At the ωB97X-D3(BJ) level, the gas-phase reaction Rh(C2H4)2(acac) + HI → RhH(C2H4)2(acac)I (acac: acetylacetonate) shows a Hirshfeld charge on the Rh in the first reactant of 0.36 e, a I-H distance (reacting bond in the second reactant) of 1.61 Å, a I-H Mayer bond order (reacting bond in the second reactant) of 0.99 and a Hirshfeld charge on the I in the second reactant of -0.06 e.